Q: What does HSE06 (partly with r2SCAN force constants) + T-matrix and Boltzmann transport give for a W_{Si} center in 3C-silicon carbide (space group F-43m) (neutral defect with 2 unpaired electrons, concentration 1 × 10²⁰ cm⁻³) (remark: the same calculation in r2SCAN missed its lab check; leaves out scattering by the defect's spin or reorientation; from a small supercell, whose images affect the defect strongly)?
A: The average phonon-defect scattering rate at 2 THz is 6.5 ns⁻¹, the average phonon-defect scattering rate at 3 THz is 990 ns⁻¹, the average phonon-defect scattering rate at 4 THz is 100 ns⁻¹, the average phonon-defect scattering rate at 6 THz is 49 ns⁻¹, the average phonon-defect scattering rate at 8 THz is 75 ns⁻¹ and the average phonon-defect scattering rate at 12 THz is 78 ns⁻¹.